{"compound": "KTaO3", "space_group": "Pm-3m", "method": "GGA-PBEsol", "median of the energy distribution of optical transitions [eV]": 5.980}